tetragonal magnesium gallium aluminum telluride (MgGaAlTe4) (I-4) was studied in r²SCAN+rVV10 and r²SCAN, where its elastic stiffness C16 equals 0.6 GPa. monoclinic tantalum iridium selenide (TaIrSe4) (Cm) was studied in r²SCAN+rVV10 and r²SCAN, where its elastic stiffness C44 equals 47.8 GPa, its elastic stiffness C55 equals 10.6 GPa, its elastic stiffness C66 equals 20.6 GPa, its elastic stiffness C15 equals 3.5 GPa, its elastic stiffness C25 equals -5.4 GPa and its elastic stiffness C35 equals -33.9 GPa. Within DFT-r2SCAN, Mg2InSbN4 (Pmn21) is found to have an elastic stiffness C11 of 246 GPa, an elastic stiffness C12 of 93.4 GPa, an elastic stiffness C13 of 79.3 GPa, an elastic stiffness C22 of 217 GPa, an elastic stiffness C23 of 79.6 GPa and an elastic stiffness C33 of 219 GPa. Within r²SCAN+rVV10 and r²SCAN, MgZnTe2 (I-42d) is found to have an elastic stiffness C11 of 60.6 GPa, an elastic stiffness C12 of 37.3 GPa, an elastic stiffness C13 of 37.7 GPa, an elastic stiffness C33 of 57.7 GPa, an elastic stiffness C44 of 24.9 GPa and an elastic stiffness C66 of 23.4 GPa. Within DFT-r2SCAN, hexagonal Sm3AgSiS7 (P63) is found to have an elastic stiffness C11 of 122 GPa, an elastic stiffness C12 of 41.5 GPa, an elastic stiffness C13 of 53.0 GPa, an elastic stiffness C33 of 125 GPa and an elastic stiffness C44 of 36.9 GPa. cubic magnesium cobalt chromium oxide (MgCoCr4O8) (F-43m) was studied in r²SCAN+U and HSE06, where its elastic stiffness C11 equals 265 GPa, its elastic stiffness C12 equals 157 GPa and its elastic stiffness C44 equals 95.9 GPa. MgInGaSe4 (I-4) was studied in r²SCAN+rVV10 and r²SCAN, where its elastic stiffness C16 equals -0.5 GPa. tetragonal Ag2GaBO4 (I-4) was studied in DFT-r2SCAN, where its elastic stiffness C16 equals -2.2 GPa. LaP2 (Cc) was studied in DFT-r2SCAN, where its elastic stiffness C44 equals 43.8 GPa, its elastic stiffness C55 equals 44.8 GPa, its elastic stiffness C66 equals 45.1 GPa, its elastic stiffness C15 equals 1.9 GPa, its elastic stiffness C25 equals 1.7 GPa and its elastic stiffness C35 equals -3.0 GPa. Within r²SCAN+U and HSE06, monoclinic hafnium vanadium oxide (HfV2O6) (Cm) is found to have an elastic stiffness C44 of 91.6 GPa, an elastic stiffness C55 of 96.9 GPa, an elastic stiffness C66 of 48.2 GPa, an elastic stiffness C15 of 2.9 GPa, an elastic stiffness C25 of -24.2 GPa and an elastic stiffness C35 of -46.1 GPa. Within DFT-r2SCAN, tetragonal Zr3Ni4Sb2As2 (I-42m) is found to have an elastic stiffness C11 of 223 GPa, an elastic stiffness C12 of 69.2 GPa, an elastic stiffness C13 of 77.0 GPa, an elastic stiffness C33 of 207 GPa, an elastic stiffness C44 of 63.7 GPa and an elastic stiffness C66 of 67.1 GPa. orthorhombic SrCaZnSbAs (Cmc21) was studied in r²SCAN+rVV10 and r²SCAN, where its elastic stiffness C44 equals 18.7 GPa, its elastic stiffness C55 equals 35.6 GPa and its elastic stiffness C66 equals 42.0 GPa. Within r²SCAN+U and HSE06, monoclinic CaLaCrSnO6 (Pc) is found to have an elastic stiffness C44 of 98.3 GPa, an elastic stiffness C55 of 85.7 GPa, an elastic stiffness C66 of 92.3 GPa, an elastic stiffness C15 of -1.1 GPa, an elastic stiffness C25 of 0.5 GPa and an elastic stiffness C35 of 1.0 GPa. tetragonal silver magnesium aluminum telluride (AgMg2AlTe4) (I-42m) was studied in r²SCAN+rVV10 and r²SCAN, where its elastic stiffness C11 equals 55.9 GPa, its elastic stiffness C12 equals 37.4 GPa, its elastic stiffness C13 equals 37.7 GPa, its elastic stiffness C33 equals 54.2 GPa, its elastic stiffness C44 equals 19.8 GPa and its elastic stiffness C66 equals 20.7 GPa. orthorhombic mercury cadmium sulfide (Hg2CdS3) (Cmc21) was studied in r²SCAN+rVV10 and r²SCAN, where its elastic stiffness C11 equals 81.6 GPa, its elastic stiffness C12 equals 55.3 GPa, its elastic stiffness C13 equals 48.0 GPa, its elastic stiffness C22 equals 81.6 GPa, its elastic stiffness C23 equals 48.3 GPa and its elastic stiffness C33 equals 93.2 GPa. monoclinic silver zinc indium sulfide (Ag2ZnIn2S5) (Cm) was studied in DFT-r2SCAN, where its elastic stiffness C11 equals 101 GPa, its elastic stiffness C12 equals 39.3 GPa, its elastic stiffness C13 equals 53.8 GPa, its elastic stiffness C22 equals 91.3 GPa, its elastic stiffness C23 equals 50.4 GPa and its elastic stiffness C33 equals 81.0 GPa. monoclinic C6H15NO8 (P21) was studied in r²SCAN+rVV10 and r²SCAN, where its elastic stiffness C46 equals 1.8 GPa. Within DFT-r2SCAN, hexagonal LaSiO3F (P-62c) is found to have an elastic stiffness C11 of 176 GPa, an elastic stiffness C12 of 94.4 GPa, an elastic stiffness C13 of 69.6 GPa, an elastic stiffness C33 of 205 GPa and an elastic stiffness C44 of 45.6 GPa. tetragonal yttrium chromate(V) (YCrO4) (I4122) was studied in r²SCAN+U and HSE06, where its elastic stiffness C11 equals 229 GPa, its elastic stiffness C12 equals 63.4 GPa, its elastic stiffness C13 equals 90.7 GPa, its elastic stiffness C33 equals 320 GPa, its elastic stiffness C44 equals 50.9 GPa and its elastic stiffness C66 equals 16.5 GPa. α-disodium disulfide was studied in DFT-r2SCAN, where its elastic stiffness C11 equals 54.6 GPa, its elastic stiffness C12 equals 21.7 GPa, its elastic stiffness C13 equals 11.3 GPa, its elastic stiffness C33 equals 69.8 GPa and its elastic stiffness C44 equals 10.2 GPa. Within r²SCAN+rVV10 and r²SCAN, tetragonal Al2SbP (I-42d) is found to have an elastic stiffness C11 of 110 GPa, an elastic stiffness C12 of 53.5 GPa, an elastic stiffness C13 of 54.5 GPa, an elastic stiffness C33 of 109 GPa, an elastic stiffness C44 of 53.0 GPa and an elastic stiffness C66 of 52.1 GPa. Within r²SCAN+rVV10 and r²SCAN, monoclinic Ga2Te2Se (Cc) is found to have an elastic stiffness C11 of 53.6 GPa, an elastic stiffness C12 of 14.2 GPa, an elastic stiffness C13 of 17.3 GPa, an elastic stiffness C22 of 37.4 GPa, an elastic stiffness C23 of 23.8 GPa and an elastic stiffness C33 of 89.8 GPa. orthorhombic Sr2LaCu2GaO7 (Ima2) was studied in r²SCAN and HSE06, where its elastic stiffness C44 equals 62.2 GPa, its elastic stiffness C55 equals 51.2 GPa and its elastic stiffness C66 equals 56.5 GPa. Within DFT-r2SCAN, monoclinic Cu2MgSiSe3S (Cm) is found to have an elastic stiffness C46 of -0.5 GPa. Within DFT-r2SCAN, orthorhombic calcium indium gallium oxide (Ca2InGaO5) (Cmc21) is found to have an elastic stiffness C11 of 279 GPa, an elastic stiffness C12 of 87.9 GPa, an elastic stiffness C13 of 62.5 GPa, an elastic stiffness C22 of 227 GPa, an elastic stiffness C23 of 99.3 GPa and an elastic stiffness C33 of 161 GPa. monoclinic Cu2HgSiTeS3 (Cm) was studied in DFT-r2SCAN, where its elastic stiffness C11 equals 128 GPa, its elastic stiffness C12 equals 34.4 GPa, its elastic stiffness C13 equals 56.6 GPa, its elastic stiffness C22 equals 103 GPa, its elastic stiffness C23 equals 60.8 GPa and its elastic stiffness C33 equals 88.9 GPa. trigonal zinc(II) oxide (ZnO) (P3m1) was studied in DFT-r2SCAN, where its elastic stiffness C11 equals 215 GPa, its elastic stiffness C12 equals 128 GPa, its elastic stiffness C13 equals 109 GPa, its elastic stiffness C33 equals 233 GPa, its elastic stiffness C44 equals 36.0 GPa and its elastic stiffness C14 equals -13.8 GPa. Within DFT-r2SCAN, monoclinic Cu2In2TeS3 (C2) is found to have an elastic stiffness C44 of 35.1 GPa, an elastic stiffness C55 of 22.9 GPa, an elastic stiffness C66 of 35.6 GPa, an elastic stiffness C15 of -9.7 GPa, an elastic stiffness C25 of 0.7 GPa and an elastic stiffness C35 of 11.4 GPa. LiGaO2 (Pna21) was studied in DFT-r2SCAN, where its elastic stiffness C44 equals 53.0 GPa, its elastic stiffness C55 equals 44.6 GPa and its elastic stiffness C66 equals 53.8 GPa. Within r²SCAN+rVV10 and r²SCAN, C4H4Li2O6 (Cc) is found to have an elastic stiffness C44 of 9.8 GPa, an elastic stiffness C55 of 15.7 GPa, an elastic stiffness C66 of 23.3 GPa, an elastic stiffness C15 of 3.1 GPa, an elastic stiffness C25 of -5.3 GPa and an elastic stiffness C35 of 3.8 GPa. monoclinic manganese iodate (Mn(IO3)2) (P21) was studied in r²SCAN and HSE06, where its elastic stiffness C11 equals 87.6 GPa, its elastic stiffness C12 equals 21.3 GPa, its elastic stiffness C13 equals 27.8 GPa, its elastic stiffness C22 equals 23.4 GPa, its elastic stiffness C23 equals 27.5 GPa and its elastic stiffness C33 equals 92.4 GPa. Within r²SCAN+rVV10 and r²SCAN, BaSn3S4 (Pm) is found to have an elastic stiffness C44 of 25.2 GPa, an elastic stiffness C55 of 20.1 GPa, an elastic stiffness C66 of 39.1 GPa, an elastic stiffness C15 of 3.5 GPa, an elastic stiffness C25 of -4.2 GPa and an elastic stiffness C35 of 2.9 GPa.